DFT results

Crystal & Symmetry & System & Functional & Remark & Result \\
\hline
nickel & Fm$\bar{3}$m, no. 225 & free-standing 1.21 nm thick (100) film, 7-atomic-layer film with current flowing along [011] at 300 K & RPBE on rescaled PBEsol geometries & not checked against measurements & ballistic electrical conductance per unit transverse length 24.4 G₀/nm; ballistic conductance per unit area 1.52 ×10¹⁵ S/m²; ratio of ballistic conductance per cross-sectional area to that of the bulk 0.874; conductivity relative to bulk at the same constant relaxation time 0.853; G↑/(G↑ + G↓) in the ballistic limit (↑ = majority spin) 34 % \\
a Si vacancy with added H near the interface of nitrided SiO2 on 4H-SiC(11-20) & - & 2.2 Å into the 4H-SiC from interface 1 & HSE06 & one site in one model; a broken-symmetry spin state; this method missed its lab check & E(0/-1) − E$_V$ in terms of the 4H-SiC valence band edge 1.41 eV \\